## polar Pca2₁ phase of ZrO2 with 3.12 cat.% Mg and compensating vacancies on 1.56% of O sites, (111) film at +3% biaxial strain, one quasi-random Zr31MgO63 cell, single domain, axis 1 the long one and 3 along the polarization as counted from fluorite
r2SCAN+rVV10 results
remark: not checked against measurements; the polar phase is strongly distorted
elastic constant C11: 217 GPa
elastic constant C22: 353 GPa
elastic constant C33: 367 GPa
elastic constant C23: 107 GPa
elastic constant C13: 54 GPa
elastic constant C12: 75 GPa

## In-doped wurtzite GaN with In on 33.3% of cation sites, (0001) film at +1% biaxial strain, one quasi-random Ga32In16N48 cell, single domain
DFT (PBEsol) results
remark: not checked against measurements
elastic constant C11: 274 GPa
elastic constant C12: 107 GPa
elastic constant C13: 90 GPa
elastic constant C33: 294 GPa
elastic constant C44: 74 GPa

## titanium-doped HfO2 in the polar Pca2_1 phase, Ti on 6.25% of cation sites, (111) film at -2% biaxial strain, one quasi-random Hf30Ti2O64 cell, single domain, axis 1 the long one and 3 along the polarization as counted from fluorite
DFT-LDA results
remark: not checked against measurements
elastic constant C11: 472 GPa
elastic constant C22: 430 GPa
elastic constant C33: 398 GPa
elastic constant C23: 148 GPa
elastic constant C13: 154 GPa
elastic constant C12: 201 GPa

## HfO2, polar orthorhombic Pca21 structure, O sublattice 3.12% vacant with no charge compensation, (111) film at -2% biaxial strain, Hf32O62 cell, single domain, axis 1 the long one and 3 along the polarization as counted from fluorite
r2SCAN+rVV10 results
remark: not checked against measurements
elastic constant C11: 450 GPa
elastic constant C22: 417 GPa
elastic constant C33: 371 GPa
elastic constant C23: 137 GPa
elastic constant C13: 139 GPa
elastic constant C12: 188 GPa

## wurtzite AlN co-doped with Zn (12.5% of cation sites) and Sn (12.5% of cation sites), stress-free, one quasi-random Al36Zn6Sn6N48 cell, single domain
r2SCAN meta-GGA results
remark: not checked against measurements
elastic constant C11: 354 GPa
elastic constant C12: 130 GPa
elastic constant C13: 102 GPa
elastic constant C33: 342 GPa
elastic constant C44: 100 GPa

## polar orthorhombic Hf0.5Zr0.5O2 (No. 29) with 3.12% of the anions replaced by N and 1.56% of the O sites vacant to balance charge, (001) film at +2% biaxial strain, one quasi-random Hf16Zr16O61N2 cell, single domain, axis 1 the long one and 3 along the polarization as counted from fluorite
r2SCAN+rVV10 results
remark: not checked against measurements
elastic constant C11: 283 GPa
elastic constant C22: 371 GPa
elastic constant C33: 367 GPa
elastic constant C23: 114 GPa
elastic constant C13: 82 GPa
elastic constant C12: 89 GPa

## polar Pca2₁ phase of HfO2 with 3.12 cat.% Ba and compensating vacancies on 1.56% of O sites, (111) film at -2% biaxial strain, one quasi-random Hf31BaO63 cell, single domain, axis 1 the long one and 3 along the polarization as counted from fluorite
DFT (PBEsol) results
remark: not checked against measurements
elastic constant C11: 412 GPa
elastic constant C22: 372 GPa
elastic constant C33: 363 GPa
elastic constant C23: 125 GPa
elastic constant C13: 131 GPa
elastic constant C12: 166 GPa

## wurtzite Al0.67Sc0.33N with Ge on 18.8% of the cation sites and compensating vacancies on 6.25% of the cation sites, stress-free, one quasi-random Al20Sc16Ge9N48 cell, single domain
r2SCAN meta-GGA results
remark: not checked against measurements
elastic constant C11: 267 GPa
elastic constant C12: 128 GPa
elastic constant C13: 107 GPa
elastic constant C33: 190 GPa
elastic constant C44: 93 GPa

## polar orthorhombic (Pca21) ZrO2 with Gd on 12.5% of the cation sites and Nb on 12.5% of the cation sites, stress-free, one quasi-random Zr24Gd4Nb4O64 cell, single domain, axis 1 the long one and 3 along the polarization as counted from fluorite
DFT (PBEsol) results
remark: not checked against measurements
elastic constant C11: 306 GPa
elastic constant C22: 347 GPa
elastic constant C33: 328 GPa
elastic constant C23: 115 GPa
elastic constant C13: 92 GPa
elastic constant C12: 122 GPa

## wurtzite AlN co-doped with Zn (8.33% of cation sites) and Ti (8.33% of cation sites), (0001) film at +2% biaxial strain, one quasi-random Al40Zn4Ti4N48 cell, single domain
r2SCAN+rVV10 results
remark: not checked against measurements
elastic constant C11: 342 GPa
elastic constant C12: 119 GPa
elastic constant C13: 113 GPa
elastic constant C33: 274 GPa
elastic constant C44: 117 GPa

## wurtzite Al0.67Sc0.33N co-doped with Ca (8.33% of cation sites) and Hf (8.33% of cation sites), stress-free, one quasi-random Al24Sc16Hf4Ca4N48 cell, single domain
HSE06 hybrid DFT results
remark: not checked against measurements
elastic constant C11: 268 GPa
elastic constant C12: 149 GPa
elastic constant C13: 131 GPa
elastic constant C33: 149 GPa
elastic constant C44: 101 GPa

## Cr-doped wurtzite AlN with Cr on 41.7% of cation sites, stress-free, one quasi-random Al28Cr20N48 cell, single domain
HSE06 hybrid DFT results
remark: not checked against measurements; an electronic state is unsure
elastic constant C11: 327 GPa
elastic constant C12: 192 GPa
elastic constant C13: 153 GPa
elastic constant C33: 117 GPa
elastic constant C44: 127 GPa

## polar Pca2₁ phase of Hf0.5Zr0.5O2 with 6.25 cat.% Sr and compensating vacancies on 3.12% of O sites, stress-free, one quasi-random Hf15Zr15Sr2O62 cell, single domain, axis 1 the long one and 3 along the polarization as counted from fluorite
r2SCAN meta-GGA results
remark: not checked against measurements
elastic constant C11: 337 GPa
elastic constant C22: 348 GPa
elastic constant C33: 356 GPa
elastic constant C23: 115 GPa
elastic constant C13: 105 GPa
elastic constant C12: 130 GPa

## wurtzite Zn0.67Mg0.33O with Y on 4.17% of the cation sites and compensating vacancies on 2.08% of the cation sites, stress-free, one quasi-random Zn29Mg16Y2O48 cell, single domain
DFT (PBEsol) results
remark: not checked against measurements
elastic constant C11: 184 GPa
elastic constant C12: 111 GPa
elastic constant C13: 95 GPa
elastic constant C33: 158 GPa
elastic constant C44: 41 GPa

## wurtzite Al0.67Sc0.33N:O with 12.5% anion-site substitution and 4.17% of cation sites vacant for charge compensation, stress-free, one quasi-random Al30Sc16N42O6 cell, single domain
HSE06 hybrid DFT results
remark: not checked against measurements
elastic constant C11: 283 GPa
elastic constant C12: 139 GPa
elastic constant C13: 118 GPa
elastic constant C33: 189 GPa
elastic constant C44: 98 GPa

## Y-doped wurtzite Al0.67Sc0.33N with Y on 8.33% of cation sites, (0001) film at +3% biaxial strain, one quasi-random Al28Sc16Y4N48 cell, single domain
r2SCAN+rVV10 results
remark: not checked against measurements
elastic constant C11: 259 GPa
elastic constant C12: 137 GPa
elastic constant C13: 129 GPa
elastic constant C33: 134 GPa
elastic constant C44: 119 GPa

## wurtzite Al0.67Sc0.33N co-doped with Ca (2.08% of cation sites) and Ti (2.08% of cation sites), stress-free, one quasi-random Al30Sc16TiCaN48 cell, single domain
r2SCAN+rVV10 results
remark: not checked against measurements
elastic constant C11: 302 GPa
elastic constant C12: 150 GPa
elastic constant C13: 133 GPa
elastic constant C33: 196 GPa
elastic constant C44: 101 GPa

## Pca21-phase ZrO2 doped with 6.25% Gd and 3.12% Ti (cation-site basis) and containing 1.56% compensating O vacancies (O-site basis), stress-free, one quasi-random Zr29Gd2TiO63 cell, single domain, axis 1 the long one and 3 along the polarization as counted from fluorite
r2SCAN meta-GGA results
remark: not checked against measurements
elastic constant C11: 286 GPa
elastic constant C22: 359 GPa
elastic constant C33: 365 GPa
elastic constant C23: 115 GPa
elastic constant C13: 83 GPa
elastic constant C12: 107 GPa

## polar orthorhombic (Pca21) ZrO2 with Ce on 12.5% of the cation sites, stress-free, one quasi-random Zr28Ce4O64 cell, single domain, axis 1 the long one and 3 along the polarization as counted from fluorite
HSE06 hybrid DFT results
remark: not checked against measurements
elastic constant C11: 322 GPa
elastic constant C22: 394 GPa
elastic constant C33: 391 GPa
elastic constant C23: 136 GPa
elastic constant C13: 102 GPa
elastic constant C12: 130 GPa

## wurtzite AlN with Sr on 8.33% of the cation sites and Si on 8.33% of the cation sites, stress-free, one quasi-random Al40Sr4Si4N48 cell, single domain
r2SCAN meta-GGA results
remark: not checked against measurements
elastic constant C11: 335 GPa
elastic constant C12: 125 GPa
elastic constant C13: 107 GPa
elastic constant C33: 336 GPa
elastic constant C44: 100 GPa

## cerium-doped HfO2 in the polar Pca2_1 phase, Ce on 6.25% of cation sites, (001) film at +3% biaxial strain, one quasi-random Hf30Ce2O64 cell, single domain, axis 1 the long one and 3 along the polarization as counted from fluorite
DFT-LDA results
remark: not checked against measurements
elastic constant C11: 236 GPa
elastic constant C22: 363 GPa
elastic constant C33: 336 GPa
elastic constant C23: 111 GPa
elastic constant C13: 74 GPa
elastic constant C12: 68 GPa

## wurtzite AlN co-doped with Zn (4.17% of cation sites) and Ta (2.08% of cation sites), stress-free, one quasi-random Al45Zn2TaN48 cell, single domain
r2SCAN meta-GGA results
remark: not checked against measurements
elastic constant C11: 390 GPa
elastic constant C12: 137 GPa
elastic constant C13: 108 GPa
elastic constant C33: 364 GPa
elastic constant C44: 117 GPa

## wurtzite Al0.75Sc0.25N:O with 6.25% anion-site substitution and 2.08% of cation sites vacant for charge compensation, (0001) film at -3% biaxial strain, one quasi-random Al35Sc12N45O3 cell, single domain
r2SCAN meta-GGA results
remark: not checked against measurements
elastic constant C11: 348 GPa
elastic constant C12: 171 GPa
elastic constant C13: 125 GPa
elastic constant C33: 326 GPa
elastic constant C44: 81 GPa

## polar Pca2₁ phase of HfO2 with 6.25 cat.% Sr and compensating vacancies on 3.12% of O sites, (111) film at +2% biaxial strain, one quasi-random Hf30Sr2O62 cell, single domain, axis 1 the long one and 3 along the polarization as counted from fluorite
DFT-LDA results
remark: not checked against measurements; the polar phase is strongly distorted
elastic constant C11: 329 GPa
elastic constant C22: 376 GPa
elastic constant C33: 384 GPa
elastic constant C23: 122 GPa
elastic constant C13: 106 GPa
elastic constant C12: 122 GPa

## polar orthorhombic ZrO2 (space group Pca2_1) with 6.25% of the cations replaced by La and 6.25% by Nb, stress-free, one quasi-random Zr28La2Nb2O64 cell, single domain, axis 1 the long one and 3 along the polarization as counted from fluorite
r2SCAN meta-GGA results
remark: not checked against measurements
elastic constant C11: 302 GPa
elastic constant C22: 366 GPa
elastic constant C33: 355 GPa
elastic constant C23: 123 GPa
elastic constant C13: 90 GPa
elastic constant C12: 118 GPa

## polar orthorhombic ZrO2 (space group Pca2_1) with 6.25% of the cations replaced by La and 6.25% by Nb, (001) film at 0% biaxial strain, one quasi-random Zr28La2Nb2O64 cell, single domain, axis 1 the long one and 3 along the polarization as counted from fluorite
r2SCAN+rVV10 results
remark: not checked against measurements
elastic constant C11: 333 GPa
elastic constant C22: 371 GPa
elastic constant C33: 352 GPa
elastic constant C23: 125 GPa
elastic constant C13: 101 GPa
elastic constant C12: 133 GPa

## wurtzite Al0.75Sc0.25N co-doped with Mg (8.33% of cation sites) and Si (8.33% of cation sites), stress-free, one quasi-random Al28Sc12Si4Mg4N48 cell, single domain
r2SCAN+rVV10 results
remark: not checked against measurements
elastic constant C11: 318 GPa
elastic constant C12: 146 GPa
elastic constant C13: 125 GPa
elastic constant C33: 238 GPa
elastic constant C44: 103 GPa

## B-doped wurtzite AlN with B on 4.17% of cation sites, (0001) film at -2% biaxial strain, one quasi-random Al46B2N48 cell, single domain
DFT (PBEsol) results
remark: not checked against measurements
elastic constant C11: 424 GPa
elastic constant C12: 168 GPa
elastic constant C13: 112 GPa
elastic constant C33: 419 GPa
elastic constant C44: 105 GPa

## Hf0.5Zr0.5O2 in the polar orthorhombic Pca2_1 phase, (111) film at 0% biaxial strain, one quasi-random Hf16Zr16O64 cell, single domain, axis 1 the long one and 3 along the polarization as counted from fluorite
DFT (PBEsol) results
remark: not checked against measurements
elastic constant C11: 382 GPa
elastic constant C22: 389 GPa
elastic constant C33: 377 GPa
elastic constant C23: 129 GPa
elastic constant C13: 116 GPa
elastic constant C12: 151 GPa

## wurtzite AlN with Gd on 16.7% of the cation sites, (0001) film at +3% biaxial strain, one quasi-random Al40Gd8N48 cell, single domain
DFT (PBEsol) results
remark: not checked against measurements
elastic constant C11: 261 GPa
elastic constant C12: 104 GPa
elastic constant C13: 107 GPa
elastic constant C33: 226 GPa
elastic constant C44: 98 GPa

## B-doped wurtzite GaN with B on 4.17% of cation sites, (0001) film at +2% biaxial strain, one quasi-random Ga46B2N48 cell, single domain
DFT-LDA results
remark: not checked against measurements
elastic constant C11: 338 GPa
elastic constant C12: 108 GPa
elastic constant C13: 93 GPa
elastic constant C33: 379 GPa
elastic constant C44: 102 GPa